Simulation summary

Within DFT (PBEsol), a 2D slab of Ga2SeTe2 is found to have an average nearest-neighbour interatomic distance of 2.663 Å, an out-of-plane distance between the outermost atoms of 6.580 Å, a unit-cell parameter a of 3.840 Å and a mean distance d_avg of the 6 nearest atoms from the Ga site of 2.772 Å.

Within MACE-MPA-0+D3(BJ) (machine-learned potential), berndtite (SnS2) (space group P-3m1) ((0001) in-plane biaxial strain of -1.6%) is found to have a V/N of 21.7 Å³ per atom.

hexagonal Be3AlPBi2 (space group P-6m2) was studied in WC, where its density of electronic states g(E) within roughly 0.2 eV on either side of the Fermi level equals 0.243 states/eV per atom.

trigonal GeSSe (space group P3m1) was studied in PET-MAD-S 1.6+D3(BJ) (machine-learned potential), where its bulk elastic modulus equals 39 GPa.

Within LDA+U, cubic perovskite KNiF3 (space group Pm-3m) (remark: not the ground state) is found to have a largest atomic spin magnetic moment of 1.872 μ_B. As measured, it has an ordered moment of 1.9 μB (perovskite, for Ni, neutron diffraction).

cubic ZnTiO3 (space group Pm-3m) (P = 8 GPa) was studied in DFT (PBEsol), where its minimum optical phonon frequency ω_min at the Γ point (imaginary modes negative) equals -360.2 cm^-1.

Within SevenNet-l3i5 (machine-learned potential), YBiIn2O6 (space group P-3m1) is found to have a V/N of 15.2 Å³ per atom.

Within GFN1-xTB (tight binding), wurtzite GaAs ((0001) in-plane biaxial strain of +0.75%) is found to have an energy difference ΔE with respect to the unstrained lattice of 1.020 meV/atom and an avg. in-plane stress (+ = tension) of 0.909 GPa.